DFT results

clean Ru(0001) surface, surface Ru atom (bonded to H and 9 Ru, and to C of the adsorbate; level with the adsorbate-free surface's top heavy atom; one of 4 alike) beside intact adsorbed RuCp2, at a coverage of 0.99/nm² / r²SCAN ΔSCF on r²SCAN+rVV10 geometries (remark: its lab check passed, but had no case like this; partly dissociated, with a bond stretched by over 18%; at best metastable, as a reacted form is lower) / core-level Ru 3d5/2 binding energy (from the Fermi level, calibrated to one measured line): 279.75 eV / core-level Ru 3d5/2 binding-energy shift (relative to the substrate's own line): -0.24 eV / initial-state part of the Ru 3d5/2 shift (relative to the substrate's own line): -0.28 eV / final-state (screening) part of the Ru 3d5/2 shift (relative to the substrate's own line): 0.04 eV